First-principles data

Al2As2Ni15Zn12 (R-3m) by DFT (r2SCAN) => crystal density 8.02 g/cm3, signed distance to the hull of all other phases (positive above) 36 meV atom⁻¹, E_coh per atom 3.52 eV atom⁻¹, DOS at the Fermi level 0.56 per eV per atom
selenium dioxide (I4/m) by r²SCAN+rVV10 => crystal density 1.72 g/cm3, signed distance to the hull of all other phases (positive above) 82 meV atom⁻¹, E_coh per atom 3.47 eV atom⁻¹ [experiment: SeO2 (selenolite, P42/mbc): density 4.162 g/cm³]
NiPd5Zn2 (Pmmm) by DFT (r2SCAN) => crystal density 10.73 g/cm3, signed distance to the hull of all other phases (positive above) 47 meV atom⁻¹, E_coh per atom 3.83 eV atom⁻¹, DOS at the Fermi level 0.55 per eV per atom
Au2Br6Te (R-3) by r²SCAN+rVV10 => crystal density 6.39 g/cm3, signed distance to the hull of all other phases (positive above) 106 meV atom⁻¹, E_coh per atom 2.28 eV atom⁻¹
BaHf4Se12Y2 (P-31m) by r²SCAN+rVV10 => crystal density 6.00 g/cm3, signed distance to the hull of all other phases (positive above) 47 meV atom⁻¹, E_coh per atom 5.47 eV atom⁻¹
SSc3Se (P4/nmm) by r²SCAN+D4 => crystal density 3.98 g/cm3, signed distance to the hull of all other phases (positive above) 103 meV atom⁻¹, DOS at the Fermi level 0.43 per eV per atom
Pt3Re (R-3m) by DFT (r2SCAN) => crystal density 21.26 g/cm3, signed distance to the hull of all other phases (positive above) 56 meV atom⁻¹, E_coh per atom 6.23 eV atom⁻¹, DOS at the Fermi level 1.04 per eV per atom
AgF3SSr2 (P4/nmm) by DFT (r2SCAN) => crystal density 4.99 g/cm3, signed distance to the hull of all other phases (positive above) 1 meV atom⁻¹, E_coh per atom 4.83 eV atom⁻¹
Sr5V3O12I (P63/m) by DFT (r2SCAN) => crystal density 4.31 g/cm3, signed distance to the hull of all other phases (positive above) 8 meV atom⁻¹, E_coh per atom 5.83 eV atom⁻¹
Ag7Al8INiTe15 (P1) by HSEsol => crystal density 5.45 g/cm3, signed distance to the hull of all other phases (positive above) 66 meV atom⁻¹
NaSSe3SnSr4 (Pmmn) by DFT (r2SCAN) => crystal density 4.17 g/cm3, signed distance to the hull of all other phases (positive above) 40 meV atom⁻¹, E_coh per atom 4.14 eV atom⁻¹
Cu5S3 (C2/m), no spin by DFT (r2SCAN) => crystal density 5.38 g/cm3, E_coh per atom 3.76 eV atom⁻¹, DOS at the Fermi level 0.367 per eV per atom
GaSi3Ta5 (Pnma) by DFT (r2SCAN) => crystal density 12.39 g/cm3, signed distance to the hull of all other phases (positive above) 100 meV atom⁻¹, E_coh per atom 6.79 eV atom⁻¹, DOS at the Fermi level 0.41 per eV per atom
KN3OTi3 (P4/nmm) by DFT (r2SCAN) => crystal density 3.93 g/cm3, signed distance to the hull of all other phases (positive above) 96 meV atom⁻¹, E_coh per atom 5.92 eV atom⁻¹, DOS at the Fermi level 0.38 per eV per atom
Na7Fe9O18 (P-1) by r²SCAN+U+rVV10 => crystal density 4.21 g/cm3, signed distance to the hull of all other phases (positive above) 43 meV atom⁻¹
cobalt pyrovanadate (P-1) by DFT (r2SCAN) => crystal density 4.13 g/cm3, signed distance to the hull of all other phases (positive above) 22 meV atom⁻¹, E_coh per atom 5.57 eV atom⁻¹
Ag2AlMg2O12V3 (Cc) by DFT-PBEsol => crystal density 4.57 g/cm3, signed distance to the hull of all other phases (positive above) 15 meV atom⁻¹
N3O2Zr4 (R-3m) by DFT (r2SCAN) => crystal density 6.76 g/cm3, signed distance to the hull of all other phases (positive above) 129 meV atom⁻¹, E_coh per atom 7.18 eV atom⁻¹, DOS at the Fermi level 0.33 per eV per atom
Y7HfN8 (Fm-3m) by DFT (r2SCAN) => crystal density 6.70 g/cm3, signed distance to the hull of all other phases (positive above) 7 meV atom⁻¹, E_coh per atom 6.56 eV atom⁻¹, DOS at the Fermi level 0.11 per eV per atom
Tl4TiO4 (I-4) by r²SCAN+rVV10 => crystal density 8.65 g/cm3, signed distance to the hull of all other phases (positive above) 35 meV atom⁻¹, E_coh per atom 4.44 eV atom⁻¹
C4MgOSi4 (P3m1) by r²SCAN+rVV10 => crystal density 3.28 g/cm3, signed distance to the hull of all other phases (positive above) 27 meV atom⁻¹, E_coh per atom 6.31 eV atom⁻¹
GeNa2S4Sr (Fmm2) by DFT (r2SCAN) => crystal density 3.04 g/cm3, E_coh per atom 3.81 eV atom⁻¹ [experiment: GeNa2S4Sr (trigonal, R3c): density 2.998 g/cm³ (calculated from X-ray cell)]
Co2ILu2 (P63/mmc) by DFT (r2SCAN) => crystal density 8.86 g/cm3, signed distance to the hull of all other phases (positive above) 31 meV atom⁻¹, E_coh per atom 4.42 eV atom⁻¹, DOS at the Fermi level 0.34 per eV per atom
Cs6O5Zn2 (Cm) by r²SCAN+rVV10 => crystal density 5.17 g/cm3, signed distance to the hull of all other phases (positive above) 14 meV atom⁻¹, E_coh per atom 3.15 eV atom⁻¹